1. Cd2PbSe2Te (space group P3m1): HSE06+BSE median energy of the optical transitions 3.650 eV
2. cubic AuNi₃C (space group No. 221): SOGGA formation energy 0.06 eV/atom
3. ZrTaNb6 (space group Amm2), +3.6% shear strain between [001] and [010]: HISS density of states within about 0.2 eV of the Fermi level 0.977 states/eV per atom, energy relative to the unstrained cell 2.534 meV/atom, shear stress 1.425 GPa
4. K2TaAlO6 (space group Fm-3m), -4.5% uniaxial strain along [001], other dimensions held: r2SCAN+SOC calculated band gap 0.00 eV